Computed values

Formula & Space group & System & Method & Remark & Result \\
\hline
reaction RuO(dmpd)* → RuO* + dmpd* on Ru(10-15) & - & dmpd: 2,4-dimethylpentadienyl & RPBE//rev-vdW-DF2 & this method puts whole depositions too far uphill & reaction energy E$_{rxn}$, non-interacting separate adsorbates -0.85 eV \\
bare m-HfO$_{2}$($\bar{1}$11) surface & - & ordered monolayer of the phosphonic acid C4H11O3P (R-PO(OH)2 → RPO3H* + H*, R = butyl, H* on a surface anion) & BEEF-vdW on rev-vdW-DF2 geometries & not checked against measurements; a small difference, which magnifies errors; at one density or more, a proton has passed between the heads, so the equation gives their average form; at one density or more, protons moved, so the layer isn't quite the equation's product & incremental reaction energy per added molecule (2.29 → 4.58 nm⁻², negative if exothermic) -1.4 eV \\
amorphous InGaZnO4 of low density (5.53 g/cm³) & - & Ga atom (bonded to 4 O; 3.44 Å from the defect) at interstitial H (charge +1; as a hydroxyl; nearest metals Zn at 2.3 Å, Ga at 2.4 Å, Zn at 2.8 Å, Zn at 2.9 Å and Zn at 3.1 Å) & HSE06 on r2SCAN geometries & such values missed their lab check; a learned potential made the glass & ⁷¹Ga quadrupolar coupling constant C_Q 22.2 MHz \\
the Al adatom on Al-terminated D022 Al3Ta(101) & - & ideal cut, lowest-energy termination & PBEsol + transition-state theory with r2SCAN vibrations & the same calculation in r2SCAN missed its lab check on pure metals' adatoms; this ideal face wouldn't be stable in equilibrium & log10 of the single-defect diffusivity in the [010] direction in cm² s⁻¹ at 300 °C -8.8 \\
Nb ad-cluster of 5 atoms on Cu(111) & - & unreacted with the surface & RPBE & the same calculation in r2SCAN+rVV10 missed its lab check & energy of the heaped or upright form less the flat-lying form 0.09 eV \\
the first transition state in the aqueous cleavage of the Si-Si bond of Si(SiH3)(OH)2-SiH3 (a cluster model of silicon) by HF & - & 3 further explicit waters, etchant at 1 mol/L, associative path; at this point: Si-F forms and 2 H transfers & B3LYP-D4/C-PCM & - & Si–Si distance to the leaving group 2.343 Å; imaginary-mode frequency ν$_{i}$ (magnitude) 202 cm^-1; bond-forming Si–F distance 2.181 Å; forming bond–leaving group bond angle 79 degrees \\
c-Si & - & $\mathrm{Tc_{i}}$ defect, total spin moment of 0 μB in the +1 charge state and 1 μB in the 0 charge state & HSE06 & - & total mass-weighted distortion ΔQ (+1/0) 0.41 amu^½ Å; largest atomic displacement between the +1 and 0 charge states 0.01 Å \\
NH$_{2}$* on bixbyite Y$_{2}$O$_{3}$(111) fluorinated with 3.1 bridging F per nm² & - & molecular adsorbate, areal density 0.52 nm⁻² & HSE06-D3//r2SCAN+rVV10 & not checked against measurements & adsorption energy (negative if bound) -0.79 eV \\
a-HfO$_{2}$ between two TiN(001) contacts & - & added O atom (bonded to 4 Ti at 1.89 to 1.90 Å; 3.2 Å into the electrode from the electrode's outer plane) at interstitial O (3.2 Å into the electrode from the electrode's outer plane) in a stack & r2SCAN ΔSCF & atoms' shifts narrowly missed their lab check; one small model of the interface; the stack has a lower, rebuilt form; the shift's zero is unsure by a few tenths of an eV; includes this model's interface dipole & shift in the oxygen 1s core-electron binding energy from its mean between 3 and 5.5 Å from the metal in defect-free amorphous HfO$_{2}$ -0.89 eV \\
SiH4 adsorbed on fluorinated rutile GeO2(110), with 5.6 terminal F and 5.6 bridging F per nm² & - & coverage 0.93 per nm², intact & HSE06-D3//r2SCAN+rVV10 & not checked against measurements; depends on the slab's thickness & adsorption energy (negative if bound) -0.23 eV \\
amorphous phase of In-Ga-Zn-O with 2:1:1 cation stoichiometry & - & O atom (bonded to 2 In and 2 Zn; 3.29 Å from the defect) at interstitial H (charge +1; as a hydroxyl; nearest metals Zn at 2.6 Å, In at 2.6 Å, In at 2.6 Å, Zn at 3.0 Å and Ga at 3.0 Å) & r2SCAN & not checked against measurements; a learned potential made the glass; without the cell's charged background, about 0.2 eV higher per unit of positive charge; with the core hole its sign may differ & O 1s binding energy shift in the initial-state approximation, relative to the O mean in the pristine film 0.71 eV; initial-state oxygen 1s core-electron binding energy minus that of the same atom without the defect 0.12 eV \\
half-monolayer (2×1) phase of O in triply coordinated sites on Mo(110) & - & C atom (in C2H5O; bonded to 3 H and C) of reacted SiMe3(OEt) (split into C3H9Si (on O) and C2H5O (on Mo)), areal coverage of 0.89 per square nanometer & RPBE ΔSCF on r2SCAN+rVV10 geometries & not checked against measurements; other products may be lower & core-level C 1s binding-energy shift (relative to C bonded to 3 H and C in gaseous SiMe3(OEt), after adding the adsorbate-free surface's work function) -0.52 eV \\
CrB-type ZrAl & - & structure optimized with r2SCAN, axes chosen so that b > c > a & r2SCAN + SOC + Boltzmann transport with a constant relaxation time & the same calculation in r2SCAN missed its lab check on Hall coefficients for a constant mean free path; so anisotropic that a polycrystal's value can lie far from the mean & ordinary Hall coefficient for B ∥ a and ω$_{cτ}$ ≪ 1 at 295 K (R$_{H}$ < 0 for electrons) 11.6 ×10⁻¹⁰ m³/C; ordinary R$_{H}$ at 295 K (H ∥ b, low-field limit, negative if electron-like) 0.543 ×10⁻¹⁰ m³/C; weak-field ordinary Hall constant at 295 K for a c-axis field (positive if hole-like) 0.736 ×10⁻¹⁰ m³/C; orientationally averaged weak-field ordinary Hall coefficient at 295 K 4.29 ×10⁻¹⁰ m³/C \\
gas-phase formation of SiCl$_{3}$OCH$_{3}$ and H$_{2}$ from SiHCl$_{3}$ and CH$_{3}$OH by protonolysis & - & - & CCSD(T)//ωB97X-D3(BJ) & the same calculation in ωB97M-V missed its lab check on activation energies & enthalpy of the singlet transition state relative to the separated reactants at 298 K 122.8 kJ mol⁻¹ \\
amorphous In-Ga oxide (In:Ga = 1:5) & - & Ga atom (neighbours O at 1.80, 1.84 and 1.91 Å; nearest metal Ga at 2.77 Å; 1.78 Å from the defect) with the most spin in its sphere at an O vacancy (charge +1; the missing O was bonded to 3 Ga; nearest metals Ga at 1.7 Å, Ga at 1.8 Å, Ga at 2.3 Å, Ga at 2.7 Å and Ga at 3.4 Å) & HSE06 on r2SCAN geometries & not checked against measurements; a learned potential made the glass; the structure isn't a minimum in HSE06; this method's Ga and In couplings were 30 to 70% too small in two measured radicals; the isotropic part lacks core polarization; this form is never the stable one in HSE06 & Ga-69 isotropic HFCC 1391 MHz; ⁶⁹Ga hyperfine tensor eigenvalue closest to zero 1333 MHz; principal value of A(⁶⁹Ga) with the second-largest magnitude 1336 MHz; ⁶⁹Ga hyperfine principal value (largest in magnitude) 1503 MHz \\
bimolecular gas-phase exchange BBr3 + AlCl3 → BBr2Cl + AlBrCl2 & - & - & transition-state theory with Eckart tunneling on r2SCAN-D4//ωB97X-D3(BJ) & not checked against measurements; overstated, as the saddle lies below the reactants & log10(k$_{∞}$/cm³ molecule⁻¹ s⁻¹) at 100 °C -11.8; log10(k$_{∞}$/cm³ molecule⁻¹ s⁻¹) at 200 °C -12.4; log10(k$_{∞}$/cm³ molecule⁻¹ s⁻¹) at 300 °C -12.9; log10(k$_{∞}$/cm³ molecule⁻¹ s⁻¹) at 400 °C -13.1 \\
the reaction CNH* → NH* + C* on Al-terminated θ-CuAl2(001) & - & - & harmonic transition-state theory on r2SCAN+rVV10//rev-vdW-DF2 & the same calculation in rev-vdW-DF2 missed its lab check on barriers & log₁₀ of the forward rate constant k$_{f}$ (s⁻¹) at 200 °C 2.6; log₁₀ of the forward rate constant k$_{f}$ (s⁻¹) at 300 °C 4.4; log₁₀ of the forward rate constant k$_{f}$ (s⁻¹) at 400 °C 5.8; lg(k$_{rev}$/s⁻¹) at 300 °C, site-normalised, unit coverages -8.7 \\
non-crystalline SiO$_{2}$ with 4.1 surface OH groups per square nanometer & - & reaction O-H* + Si3H8 → O-SiH(SiH3)2* + H2, lateral cell area 1.45 nm², under 10 Pa of gas & transition-state theory on ωB97M-V//r2SCAN+rVV10 & r2SCAN+rVV10 missed its lab check on sticking probabilities; one patch of a glass that a learned potential made; the slab has a lower form & log10(net TOF / s⁻¹) at 150 °C, without competing reactions -14.4; log10(net TOF / s⁻¹) at 250 °C, without competing reactions -11.9; log10(net TOF / s⁻¹) at 350 °C, without competing reactions -10.2; log10(net TOF / s⁻¹) at 450 °C, without competing reactions -8.9 \\
pair of neutral He and Bi atoms in vacuum & - & lowest electronic state obtained, classical binary collision, repulsive part of the potential only, bismuth on helium at rest, incident energy in the lab frame & scalar-relativistic r2SCAN & not checked against measurements & nuclear stopping power per unit atomic number density at 5321 eV 397 eV Å²; nuclear stopping power per unit atomic number density at 15963 eV 608 eV Å²; nuclear stopping power per unit atomic number density at 53211 eV 856 eV Å²; nuclear stopping power per unit atomic number density at 159633 eV 1010 eV Å² \\
the gas-phase ion-pair formation e⁻ + Zn(NHMe) → Zn⁺ + NHMe⁻ + e⁻ & - & - & PBE0-D3(BJ)//ωB97X-D3(BJ) & not checked against measurements & thermodynamic energy threshold E$_{thr}$ at 0 K 9.68 eV \\
amorphous Ga-Zn oxide (Ga:Zn = 2:1) & - & Ga atom (neighbours O at 1.78, 1.82, 1.89 and 2.00 Å; nearest metal Ga at 2.75 Å; 2.42 Å from the defect) at an O vacancy (charge +1; the missing O was bonded to 2 Ga and 1 Zn; nearest metals Ga at 1.5 Å, Zn at 2.3 Å, Ga at 2.4 Å, Ga at 3.0 Å and Ga at 3.1 Å) & LAK on r2SCAN geometries & a learned potential made the glass; this form is never the stable one in HSE06 & s-orbital spin population in the atom's PAW sphere 0.000 electrons; spin-up minus spin-down p occupancy of the atom's PAW sphere 0.007 electrons; d-orbital spin population in the atom's PAW sphere 0.008 electrons \\
orthorhombic Si$_{2}$N$_{2}$O & Cmc2$_{1}$, no. 36 & ($\mathrm{Al_{Si}}$ + $\mathrm{V_{N}}$) complex, charge 0, atom: O with 1 Si at 1.61 Å and 1 Al at 1.67 Å, 1.7 Å from the defect & r2SCAN ΔSCF & such values missed their lab check & O 1s core-level shift (CLS) referenced to the ideal bulk crystal -0.64 eV; initial-state component of the oxygen 1s XPS chemical shift, referenced to the defect-free host -0.53 eV; final-state contribution to the O 1s core-level shift relative to the perfect crystal -0.11 eV \\
a-GaZnO (Ga:Zn = 5:1) & - & O atom (bonded to 3 Ga; 3.26 Å from the defect) at an O vacancy holding one H (charge -1; as H on metal; the missing O was bonded to 3 Ga; nearest metals Ga at 1.6 Å, Ga at 1.8 Å, Ga at 2.1 Å, Ga at 3.4 Å and Ga at 3.4 Å) & LAK on r2SCAN geometries & such values missed their lab check; a learned potential made the glass; metals trap two of the electrons, and in HSE06 such forms are almost never as stable as charge +1 & ¹⁷O quadrupolar coupling constant C_Q 5.46 MHz \\
MoSi$_{2}$(110) slab & - & C11b structure, unreconstructed & RPBE on rescaled PBEsol geometries & not checked against measurements & surface energy γ 2.02 J/m2 \\